When polar Pca2₁ Hf₀.₅Zr₀.₅O₂ containing Ga on 12.5% of cation sites together with compensating O-site vacancies on 3.12% of O sites ((001) layer strained biaxially by -2%, random alloy modelled by a single Hf₁₄Zr₁₄Ga₄O₆₂ SQS, no domain walls, long axis as 1 and polarization direction as 3, fluorite taken as the nonpolar reference) is calculated with r²SCAN+rVV10 (remark: not checked against measurements), the C44 is 76 GPa, the C55 is 67 GPa and the C66 is 96 GPa. We ran hybrid DFT (HSE06) on polar Pca2₁ ZrO₂ containing Tm on 18.8% of cation sites together with compensating O-site vacancies on 4.69% of O sites (σ = 0, Zr₂₆Tm₆O₆₁ SQS (one configuration), monodomain, direction 1 = longest axis, direction 3 = +P defined from the fluorite structure) (remark: not checked against measurements; the polar phase is strongly distorted) and found that its C44 is 64 GPa, its C55 is 58 GPa and its C66 is 67 GPa.